Computed values

Ba$_3$Si$_4$H$_2$ [C2/c] by HSE06 -> theoretical band gap 1.27 eV